DFT results

Ca3PbF8 in P4/mmm / DFT-PBE (remark: without LO-TO splitting) / highest Γ-point phonon frequency 407 cm^-1
SnSi5 in Imm2, at 0.5 GPa / MACE-MPA-0 (machine-learned potential) (remark: without LO-TO splitting) / highest Γ-point phonon frequency 428 cm^-1
C15 ZrV2 in Fd-3m, +1.2% equibiaxial strain in (001) / DFT-r2SCAN (remark: without LO-TO splitting) / highest Γ-point phonon frequency 223 cm^-1
In2AlN3 in P-3m1 / PET-OMAD-S (machine-learned potential) (remark: without LO-TO splitting) / highest Γ-point phonon frequency 591 cm^-1